First-principles data

With DD-RSH-CAM, we obtain for strontium replacing silicon in zincblende GeSi (remark: not converged with the cell's size; a charge may not be stable; unreliable, as a larger cell changes the relaxation energy greatly) an average phonon energy for hole capture in charge state -1 of 21 meV.